Calculations on Mg3ZrCu4 (space group R-3m) with r2SCAN yield an interband contribution to ε$_{2}$ at 3 eV of 9.7 and an interband contribution to ε$_{2}$ at 5 eV of 8.0.

Calculations on Au8Sn2Si (space group C2/m) with r2SCAN yield an intraband plasma frequency of 5.95 eV, an rms band velocity at the Fermi level of 9.05 ×10⁵ m/s, a bulk resistivity × electron mean free path of 13.2 ×10⁻¹⁶ Ω m², a smallest intraband plasma frequency of 5.24 eV, a maximum plasma energy ħω_p of 6.53 eV and an electrical resistivity times electron mean free path (ρ·λ) for transport along the best axis of 11.7 ×10⁻¹⁶ Ω m².

With r²SCAN+rVV10, we obtain for C$_{16}$H$_{28}$O$_{2}$S$_{2}$Si$_{4}$ (space group P-1, triclinic) an electron occupation of the 1s subshell per hydrogen atom of 0.7, a centre of gravity of the occupied H 1s states with respect to the top of the valence band of -4.93 eV, an electron occupation of the 3p subshell per silicon atom of 1.5, a centre of gravity of the occupied Si 3p states with respect to the top of the valence band of -4.07 eV, an electron occupation of the 2p subshell per carbon atom of 3.3 and a centre of gravity of the occupied C 2p states with respect to the top of the valence band of -3.64 eV.

With r²SCAN+rVV10, we obtain for sodium thallium indium chloride (NaTl$_{2}$In$_{3}$Cl$_{6}$) (space group C2/m, monoclinic) an average Bader volume of Na of 9.2 Å3, an average Bader volume of Tl of 29.7 Å3, an average Bader volume of In of 28.7 Å3 and an average Bader volume of Cl of 31.0 Å3.